Task: estimate the r²SCAN result for an excess bromine atom in a-Ru₅₀Ta₅₀ (in one cell, at the most stable site, with nearby atoms Ru 2.43, Ru 2.56, Ta 2.57, Ru 2.58, Ta 2.72, Ta 2.73 Å away) (remark: a learned potential made the glass).
Answer: Br vib. freq. (lowest of 3, fixed host) 146 cm⁻¹, frequency of the second-lowest of the three bromine vibrational modes with the host held fixed 169 cm⁻¹ and highest of the three Br vibrational frequencies with host atoms fixed 206 cm⁻¹